Formula; Theory; Remark; 0 K dissociation energy [eV]
gas-phase formation of H⁻ and AlH2(PH3) from the loosely held adduct AlH3(PH3)⁻; ωB97M-V//ωB97X-D3(BJ); not checked against measurements; 3.03
gas-phase dissociation ZrCp(OH)3⁺ → ZrCp(OH)2 + OH⁺; ωB97M-V//ωB97X-D3(BJ); not checked against measurements; 9.80